{"formula": "orthorhombic MgInCrS4", "sg": "Imma, orthorhombic", "xc": "DFT-r2SCAN", "band centre from the valence band top (filled shells, S 3p) [eV]": -2.33}
{"formula": "K3Ag2NpCl9", "sg": "P-3m1", "xc": "r2SCAN+U", "band centre from the valence band top (filled shells, Np 5f) [eV]": -2.15, "electrons per atom (filled shells, Cl 3p)": 5.5, "band centre from the valence band top (filled shells, Cl 3p) [eV]": -3.05}